First-principles data

Calculations on the first transition state in the aqueous cleavage of the Si-Si bond of Si(OH)-Si at a corner of a ten-atom cage cut from silicon and capped with H, as on a (111) face (a cluster model of silicon) by HF2⁻ with NH4⁺ (3 further explicit waters, etchant at 1 mol/L, its parts already together, associative path; at this point: Si-F forms) with B3LYP-D4/C-PCM yield a Si(central)–Si(leaving) bond length of 2.348 Å, an unsigned wavenumber of the imaginary mode of 100 1/cm, an internuclear distance of the nascent Si–F bond of 2.188 Å and an angle between the forming bond and the leaving-group bond of 83 °. Calculations on the reaction NH2(surface) + HCl(g) → Cl(surface) + NH3(g) on GaN(0001), with NH2 on three in four of the top Ga atoms and NH3 on the rest, after replacing 5.7 NH2 per nm² by Cl (1.05 nm² cell) with RPBE//r2SCAN+rVV10 (remark: not checked against measurements; the polar slab has an unscreened field) yield a ΔE_r averaged over coverage from 0 to this value of -0.92 eV and an avg. reaction energy, initial coverage 2.9 nm⁻², final coverage as stated of -0.75 eV. Calculations on a complex of Mg substituting for Hf and Li at an interstitial site in monoclinic HfO2 (charge 0, spin 1/2, about C1 symmetry, nucleus: O with 3 Hf at 2.03 to 2.15 Å, 2.83 Å from the atom with the most spin) with PBEsol on HSE06 geometries (remark: this charge is never the stable one) yield a ¹⁷O Fermi contact term of -3.83 MHz, an A_dip(¹⁷O) (A∥ = A_iso + 2A_dip) of -9.36 MHz, a C_Q(¹⁷O) of -1.01 MHz and a net spin within the atom's Voronoi cell of 0.059 electrons. Calculations on an O atom (bonded to 1 In and 2 Ga; 3.85 Å from the defect) at an O vacancy (charge +2; the missing O was bonded to 1 In and 2 Ga; nearest metals Ga at 2.1 Å, Ga at 2.2 Å, In at 2.9 Å, In at 3.3 Å and Ga at 3.4 Å) in amorphous oxide of In and Ga in the atomic ratio 1:2 with r2SCAN (remark: not checked against measurements; a learned potential made the glass; without the cell's charged background, about 0.2 eV higher per unit of positive charge; with the core hole its sign may differ) yield an initial-state O 1s core-level binding energy shift relative to the O average in the defect-free film of 0.56 eV and an initial-state oxygen 1s core-electron binding energy minus that of the same atom without the defect of 0.14 eV. Calculations on NO adlayer on Al-terminated Ni2Al3(10-11) (A = 1.21 nm²) with r2SCAN+rVV10//rev-vdW-DF2 (remark: not checked against measurements; at best metastable in rev-vdW-DF2; lies above a mixture of thinner and denser layers in rev-vdW-DF2; may be too high, as it was run without spin) yield an average adsorption energy per adsorbate at a coverage of 8.3 nm⁻² (negative if bound) of -3.85 eV. With r2SCAN+rVV10, we obtain for the reaction Hf* + F* + HNMe2(g) → Hf(NMe2)* + HF(g) at the added Hf atom (originally bonded to 6 F) on HfF4(100) + 1 HfF4 unit (cell area 1.52 nm²) (remark: not checked against measurements) a reaction energy for uptake of the ligand of 0.77 eV. Calculations on a free-standing [100] nanowire (d = 0.93 nm) of tetragonal W2N in I4_1/amd, No. 141 (24 atoms/cell, cell formula W16N8) with r2SCAN (remark: not checked against measurements) yield a formation energy per atom relative to the parent bulk crystal at 0 K of 0.853 eV per atom and an excess energy per unit nominal surface area at 0 K of 2.62 J m-2. With r2SCAN, we obtain for N substituting for S in tungstenite (WS2) in P6_3/mmc, No. 194 (2H polytype, at the measured lattice, charge -1, C3v symmetry, local vibrational mode: the 2nd highest of 3, 2-fold degenerate) a harmonic ¹⁴N → ¹⁵N isotope shift for the defect N atom of -18.9 1/cm. Calculations on one Cl2 molecule in amorphous GeSe2 (at one cell's lowest site, centred 2.97 Å from the nearest atom of the undisturbed glass, closest contact Cl to Se 2.90 Å) with PBE0-D3(BJ) on r2SCAN+rVV10 geometries (remark: not checked against measurements; a learned potential made the glass; for the intact gas, which may also react with the glass) yield an E_sol (vs. free gas, < 0 if bound) of -0.30 eV. Calculations on the etch step (*N)2SiF2 + HF(g) + H2O(g) → (*N)SiF3 + *NH + H2O(g) (HF breaking the Si-N back bond, with H2O as the proton's relay; once the site has reacted with 1 HF; the site also has a dative bond to *NH2) on (0001) surface of β-Si3N4 with 6.0 NH2 nm⁻² and 6.0 NH nm⁻² (cell area 1.50 nm²) with rev-vdW-DF2//r2SCAN+rVV10 (remark: r2SCAN+rVV10 missed its lab check on barriers; a higher saddle may lie on the way; a lower path may exist) yield an E(TS) − E(adsorbed state) of 1.31 eV, a ΔE_TS (relative to the separated reactants) of -0.03 eV and a reverse activation barrier relative to the adsorbed products of 0.85 eV. Calculations on B1-phase GaN with Be occupying 4.17% and Hf occupying 4.17% of cation sites (stress-free, Ga44Be2Hf2N48 SQS supercell, one configuration) with r2SCAN+rVV10 yield an effective coordination number of gallium of 5.9, a mean bond distance of Ga to its bonded neighbours of 2.104 Å, an effective coordination number of hafnium of 5.9, a mean bond distance of Hf to its bonded neighbours of 2.167 Å, an effective coordination number of beryllium of 3.0 and a mean bond distance of Be to its bonded neighbours of 1.714 Å. Calculations on Al on La's site next to interstitial O in hexagonal La2O3 in P-3m1 (charge +1, spin 1/2, about C1 symmetry, nucleus: Al with 4 O at 1.80 to 1.84 Å, part of the defect, 2.33 Å from the atom with the most spin) with DD-PBE0 on HSE06 geometries (remark: the isotropic part lacks core polarization) yield a ²⁷Al Fermi contact coupling A_iso of -10.7 MHz and a ²⁷Al anisotropic hyperfine constant b (A∥ = a + 2b) of 0.50 MHz. With ωB97M-V/SMD//B3LYP-D4, we obtain for the second intermediate in the aqueous cleavage of the Mo-O bond of MoO2(OH)-OMoO2OH (a cluster model of MoO3) by oxalic acid (3 further explicit waters, etchant at 1 mol/L, a path on which the metal first binds the new group; at this point: with the bond whole and a new group other than water on the metal) a Wiberg bond index of the Mo–O bond to the leaving group of 0.70, a partial charge on the central Mo from IAO population analysis of 1.87 e and a net atomic charge of the leaving O from IAO population analysis of -0.75 e. Calculations on Cu substituting for Sn in cassiterite (SnO2) (charge 0, spin 3/2, about C2v symmetry, nucleus: Sn with 6 O at 2.05 to 2.09 Å, 3.15 Å from the atom with the most spin, mean of 2 alike) with HSE06 (remark: the ground state is unsure) yield a net spin within the atom's Voronoi cell of -0.002 electrons, a PAW-sphere s spin population of the atom of -0.004 electrons, a p contribution to the site's PAW-sphere spin magnetisation of -0.001 electrons and an integrated d spin density inside the atomic PAW sphere of 0.001 electrons. With DD-PBE0, we obtain for Cl on O's site in amorphous In-Ga-Zn oxide (In:Ga:Zn = 1:1:4) (at an O site originally bonded to Ga at 1.82 Å, Zn at 1.90 Å, Zn at 1.94 Å) (remark: a learned potential made the glass; not checked against measurements; one site in one model) a Fermi level, counted upwards from the conduction band minimum, at which the ion takes two electrons and parts into a neutral O vacancy and a distant ion (charge +1) of 0.19 eV. Calculations on the aqueous oxidation of the Si-Si bond of Si(OSiH3)(SiH3)(OH)-SiH3 (a cluster model of silicon with oxygen) by peracetic acid (microsolvated by 3 additional H2O, c(etchant) = 1 mol/L, oxidation in multiple steps) with ωB97M-V/SMD//B3LYP-D4 (remark: this method missed its lab check) yield an electronic energy of the intermediate adduct with respect to the isolated reactants of -8.9 kJ mol⁻¹ and an electronic energy of the second transition state relative to the separated reactants (Si-O forms, Si-Si breaks and O-O breaks) of 13.4 kJ/mol. Calculations on an O atom (bonded to 4 In; to 3 In and 1 Zn without the defect; 2.08 Å from the defect) at an O vacancy holding one H (charge +1; as H on metal; the missing O was bonded to 3 In; nearest metals In at 2.1 Å, In at 2.2 Å, In at 2.5 Å, Zn at 3.1 Å and Zn at 3.1 Å) in amorphous oxide of In and Zn in the atomic ratio 2:1 with r2SCAN (remark: such values missed their lab check; a learned potential made the glass) yield a ¹⁷O quadrupolar coupling constant C_Q of 3.33 MHz and a quadrupole asymmetry parameter η of 0.38. With r2SCAN+rVV10, we obtain for the band of the wag of CH2 bonded to three Mo (one mode per cell) at the reacting site after the step Me* → CH2* + H* (earlier: Me is adsorbed alone) on Mo(110) with no preadsorbed species (simulation cell of 1.1 nm²) (remark: not checked against measurements; the product may have lower forms) an infrared intensity I_⊥ (per cell, field perpendicular to the surface plane) of 0.0 km/mol. With r2SCAN, we obtain for a complex of Mg substituting for Si and Ti substituting for Si in 4H-SiC (on two quasi-cubic Si lattice sites, total spin moment 2 μB in the 0 charge state and 1 μB in the -1 charge state) (remark: the spin is unsure; from an extrapolated curve; such barriers missed their lab check, and real ones can be far lower) a height of the crossing point above the initial-state minimum in the configuration coordinate diagram, hole capture at q = -1 of 0.04 eV. With harmonic transition-state theory on rev-vdW-DF2, we obtain for the reaction RhCp(CO)2* → Rh(CO)2* + (Cp)* on Rh(211) precovered with 11.2 H per nm² (1.78 nm² cell) (remark: this method missed its lab check on clean surfaces' barriers; an adsorbate's ring lies on the surface, and has nearly left its metal; only an estimate, as no saddle converged; may be too fast, as any rise to the separated fragments isn't counted) a log10 k_f(200 °C) in s⁻¹ of 5.8, a log10 k_f(300 °C) in s⁻¹ of 7.1 and a log10 k_f(400 °C) in s⁻¹ of 8.0. With HSE06 ΔSCF, we obtain for a Si atom (bonded to 1 H at 1.46 Å, 2 O at 1.62 to 1.65 Å and 1 N at 1.72 Å; bonded to the added H; 1.8 Å into the amorphous SiO2 from the interface at the Si face (0001) of 4H-SiC) at an O vacancy with added 2 H (charge 0; 1.3 Å into the amorphous SiO2 from the interface at the Si face (0001) of 4H-SiC) in a stack of nitrided SiO2 on the 4H-SiC{0001} faces (remark: atoms' shifts narrowly missed their lab check; one small model of the interface; the frozen core made Si's shifts 12% too large in test molecules) a Si 2p core-level shift relative to the same atom in the defect-free structure of -0.58 eV. Calculations on an isolated Ta adatom on Al(111) under 1.5% biaxial tensile strain with RPBE (remark: the same calculation in r2SCAN+rVV10 missed its lab check on metal adatoms; the adatom is metastable, as it's lower once it enters or rearranges the surface) yield an atomic adsorption energy with respect to the isolated atom (negative means binding) of -4.153 eV. With HSE06-D3(BJ)//r2SCAN+rVV10, we obtain for a neutral Te atom on Si's site in clean Si(001)-2×1 at an in-plane strain of +1.5% (surface supercell of 2.44 nm²) (remark: r2SCAN+rVV10 missed its lab check; its electronic state is in doubt; may include the trapping of the dopant's carrier) a layer-9-to-layer-2 segregation energy, negative values favour segregation of -1.40 eV, a segregation energy to the 3rd atomic layer from the 9th, between the dimer rows (negative = energetically favored) of -0.81 eV, an E(layer 3, under a dimer row) − E(layer 9) of -0.77 eV, an energy change on moving the atom from the ninth to the fourth layer, between dimer rows of -0.74 eV and a segregation energy from the ninth to the sixth atomic layer, negative if favourable of -0.44 eV. With RPBE on r2SCAN geometries, we obtain for Co substituting for Nb in hexagonal NbSi2 in P6_222, No. 180 a Co magnetic moment of 0 Bohr magnetons.